Calculated properties

Calculations on Ru4Ca2Sr2SiGe3 in I4mm ((001) biaxial strain, ε∥ = +2.4%, ε⊥ = 0) with HSE06 hybrid DFT yield a calculated band gap Eg of 0.00 eV.
Calculations on LaRuNi in Imma with GGA-PBEsol yield a calculated band gap Eg of 0.00 eV.
Calculations on Ca3Hf2ZrN6 in C2/m with AM05 yield a calculated band gap Eg of 0.43 eV.
In the lab, unstrained ZnS0.5Te0.5 (alloy) shows a band gap of 2.36 eV. Calculations on ordered ZnS0.5Te0.5 in P3m1 (under uniaxial strain of +1.5% in the [0001] direction) with N12 yield a calculated band gap Eg of 0.45 eV.
Experiment gives unstrained Nb (phase not stated) a band gap of 0 eV (a metal, no gap). Calculations on omega-Nb in P6/mmm (+3% uniaxial strain along [1-100]) with HSE06 hybrid DFT yield a calculated band gap Eg of 0.00 eV.
With r2SCAN meta-GGA, we obtain for TlMgO6I in P312 (P = 16 GPa) a calculated band gap Eg of 1.60 eV.
With optB86b-vdW, we obtain for Lu2BaSe3 in P-3m1 a calculated band gap Eg of 0.00 eV.
Calculations on AlInSc2N4 in P2/m (ε = +3.6% along [100], all other strain components zero) with GW (G0W0@r²SCAN) yield a calculated band gap Eg of 2.50 eV.
Calculations on Tl3InP2Bi2 in C2 with HSE12s+SOC yield a calculated band gap Eg of 0.00 eV.
With HSE06 hybrid DFT, we obtain for AlAg2Lu in Fm-3m a calculated band gap Eg of 0.00 eV.
With HSE06 hybrid DFT, we obtain for PtLaSbO6 in P312 ((0001) in-plane biaxial strain of +0.8%) a calculated band gap Eg of 4.09 eV.
Calculations on Ga2Tl2Se3Te in R3m ((0001) in-plane biaxial strain of +0.8%) with PBE0+SOC yield a calculated band gap Eg of 0.84 eV.
With HSE12, we obtain for Zn2Be2TeSe3 in Pm a calculated band gap Eg of 2.64 eV.
With r2SCAN meta-GGA, we obtain for CaMnRhP2 in I-4m2 (+0.5% uniaxial strain along [100]) a calculated band gap Eg of 0.00 eV.
Calculations on Al3PtPd2 in P4/mmm with r²SCAN+rVV10 yield a calculated band gap Eg of 0.00 eV.
Calculations on AuCN in R3m with QSGW yield a calculated band gap Eg of 6.52 eV.